DFT results

With r2SCAN+rVV10, we obtain for NaLiGaBr3 (sodium lithium gallium bromide) (P21/m) a hole mass (at 3° from a) of 1.4 m_e, a hole mass (along b) of 2.2 m_e and a hole mass (at 3° from the normal to the ab plane) of 11 m_e.
With r2SCAN+rVV10, we obtain for PtTeIBr (P21/m) a hole mass (along b) of 0.37 m_e, a hole mass (along [101]) of 0.40 m_e and a hole mass (at 13° from [10−1]) of 1.6 m_e.
Calculations on PdC10N2H8I2Cl2 (P-1) with r2SCAN+rVV10 yield a hole mass (at 5° from a) of 1.8 m_e, a hole mass (at 6° from the normal to the ab plane) of 7.3 m_e and a hole mass (at 2° from the normal to the ac plane) of 32 m_e.
With r2SCAN, we obtain for Cs3TiOF5 (I4mm) a hole mass (in the ab plane) of 16 m_e and a hole mass (along c) of 1.5 m_e.
With r2SCAN+rVV10, we obtain for C16H12Cl4N2O2 (C2/c) a hole mass (along b) of 9.3 m_e, a hole mass (at 8° from the normal to the bc plane) of 14 m_e and a hole mass (at 8° from c) of 20 m_e.
With r2SCAN+rVV10, we obtain for RbMnCrSe3 (rubidium manganese chromium selenide) (P21/m) a hole mass (along b) of 0.28 m_e and a hole mass (along c) of 28 m_e.
Calculations on Rb2MgIBr3 (Immm) with r2SCAN+rVV10 yield a hole mass (along b) of 0.65 m_e and a hole mass (along a) of 0.94 m_e.
With r2SCAN, we obtain for CaReO4 (calcium rhenium oxide) (Pbcn) a hole mass (along c) of 1.9 m_e and a hole mass (along a) of 3.9 m_e.